Computed values

Experimentally, Fe3P (I-4) has an ordered moment of 1.25 μB (Fe3P type, for Fe, Fe(III) site, neutron diffraction).
Task: estimate the LAK result for Fe3P in I-4, no. 82.
Answer: spin magnetic moment of Fe 3.12 Bohr magnetons

As measured, Cs2HgS8Sn3 (P212121) has a band gap of 2.72 eV (orthorhombic).
Task: estimate the HLE17 result for Cs2HgS8Sn3 in P2_12_12_1, no. 19 (r2SCAN+rVV10 optimized structure).
Answer: calculated minimum direct band gap 2.06 eV